Simulation summary

* Ba3SrSn12 (Pmm2): r2SCAN ρλ figure of merit along the worst transport axis 63.4 ×10⁻¹⁶ Ω m²
* FeRuIr4 (Cmc21): r2SCAN ρλ figure of merit along the worst transport axis 18.6 ×10⁻¹⁶ Ω m²
* ordered Hf2Ga0.5Al0.5C (P-6m2): r2SCAN ρλ figure of merit along the worst transport axis 59.2 ×10⁻¹⁶ Ω m²
* RhO2 (rhodium(IV) oxide) (P42/mnm): r2SCAN ρλ figure of merit along the worst transport axis 16.2 ×10⁻¹⁶ Ω m², current spin polarization -33 %
* bct erbium rhodium boride: r2SCAN ρλ figure of merit along the worst transport axis 22.0 ×10⁻¹⁶ Ω m²
* AgPt2Y4 (R-3m): r2SCAN ρλ figure of merit along the worst transport axis 17.0 ×10⁻¹⁶ Ω m²
* Ca5AuZn4 (P4/mmm): r2SCAN ρλ figure of merit along the worst transport axis 13.1 ×10⁻¹⁶ Ω m²
* Ti4C3As (P63/mmc): r2SCAN ρλ figure of merit along the worst transport axis 17.3 ×10⁻¹⁶ Ω m²
* Mn5Fe5Si6 (Amm2): r2SCAN ρλ figure of merit along the worst transport axis 29.8 ×10⁻¹⁶ Ω m², current spin polarization 53 %
* Y3Co13B2 (P6/mmm): r2SCAN ρλ figure of merit along the worst transport axis 23.7 ×10⁻¹⁶ Ω m², current spin polarization 49 %
* Pd5CoAs (P4/mmm): r2SCAN ρλ figure of merit along the worst transport axis 16.4 ×10⁻¹⁶ Ω m², current spin polarization 38 %
* Fe2Pt4Cu3 (C2/m): r2SCAN ρλ figure of merit along the worst transport axis 14.9 ×10⁻¹⁶ Ω m², current spin polarization 52 %
* ordered Hf0.5Zr0.5Au3 (Pmm2): r2SCAN ρλ figure of merit along the worst transport axis 20.8 ×10⁻¹⁶ Ω m²
* MnVTi (Amm2): r2SCAN ρλ figure of merit along the worst transport axis 28.1 ×10⁻¹⁶ Ω m², current spin polarization -1 %
* Ga2Hf3Sb (Pbcm): r2SCAN ρλ figure of merit along the worst transport axis 50.0 ×10⁻¹⁶ Ω m²
* Ga2Nb2Sc (P4/mbm): r2SCAN ρλ figure of merit along the worst transport axis 25.2 ×10⁻¹⁶ Ω m², current spin polarization 11 %